Within PBE0-D3(BJ), the gas-phase reaction TaF5(PH3) → TaF5 + PH3 (remark: not checked against measurements) is found to have a reaction entropy at a temperature of 298 K and a pressure of 1 bar of 132 J/(mol K).
Within r²SCAN, an O atom (bonded to 3 In and 1 Ga; 2.80 Å from the defect) at an O vacancy (charge 0; the missing O was bonded to 2 Ga; nearest metals Ga at 1.6 Å, Ga at 1.7 Å, Ga at 2.6 Å, In at 3.3 Å and In at 3.5 Å) in In-Ga-O in the amorphous phase (In:Ga at. ratio 1:2) (remark: such values missed their lab check; a learned potential made the glass) is found to have a ¹⁷O quadrupolar coupling constant C_Q of 3.30 MHz and a quadrupolar asymmetry parameter ηQ of 0.33.
an adsorbed niobium cluster of 5 atoms on clean α-Al2O3(0001) (unreacted with the surface) was studied in GGA-PBEsol (remark: the same calculation in r2SCAN+rVV10 missed its lab check; the flat form isn't level), where its energy difference between heaped or upright and flat-lying structures (former minus latter) equals 0.07 eV.
a shorted thin-film capacitor of wurtzite-structured Al0.67Sc0.33N(0001) with Ti-terminated TiN(111) as top and bottom electrodes (8 cation planes thick, ordered alloy with zigzag chains of the rarer cation, rock-salt TiN strained to fit the film, single domain, with Ga in place of all the outermost cations at its top interface, polarized away from the top interface) was studied in r2SCAN+rVV10 (remark: not checked against measurements; the electrode is strained by up to 5.6%; an interface reacted; carriers spilled into the film in r2SCAN+rVV10, so barriers and fields reflect a pinned band edge, not the interface), where its normalized out-of-plane polarization P/P_bulk in the middle of the film equals 113 %.
Within DD-PBE0, Al substituting for Hf at the (101) twin boundary in monoclinic HfO2 (charge -1, one solute atom per 0.82 nm²) (remark: not checked against measurements; no finite-size charge correction) is found to have a segregation energy at the most stable site, relative to a substitutional site in bulk HfO2 (negative = favorable segregation) of -0.63 eV.
An N atom (bonded to 2 H and C, and to Si of the surface) of intact adsorbed aniline on bare (10-10) β-Si3N4 (coverage 0.76 per nm²) was studied in r2SCAN ΔSCF on r2SCAN+rVV10 geometries (remark: not checked against measurements; at best metastable, as a reacted form is lower; a bond of the surface opens), where its N 1s core-level shift (CLS) referenced to N bonded to 2 H and C in a free aniline molecule equals 3.33 eV, its initial-state part of the N 1s shift (relative to N bonded to 2 H and C in gaseous aniline) equals 4.60 eV and its final-state (screening) part of the N 1s shift (relative to N bonded to 2 H and C in gaseous aniline) equals -1.27 eV.
An O atom (bonded to 3 In; 3.09 Å from the defect) at interstitial H (charge -1; as a hydroxyl; nearest metals In at 2.6 Å, In at 2.6 Å, In at 2.7 Å, In at 2.8 Å and In at 3.1 Å) in amorphous In-Ga-Zn oxide (In:Ga:Zn = 10:1:1) was studied in LAK on r2SCAN geometries (remark: such values missed their lab check; a learned potential made the glass; it may ionize in a larger cell; metals trap two of the electrons, and in HSE06 such forms are almost never as stable as charge +1), where its ¹⁷O quadrupolar coupling constant C_Q equals 4.40 MHz.
Within rev-vdW-DF2, the reaction HCHO* → CH2* + O* on Ru(0001) precovered with 2.0 CH2CHCHCH2 per nm² (1.02 nm² cell) (remark: this method missed its lab check on clean surfaces' barriers; any barrier to entering the layer is left out) is found to have an apparent activation barrier, referenced to the gas-phase reactant of -0.54 eV.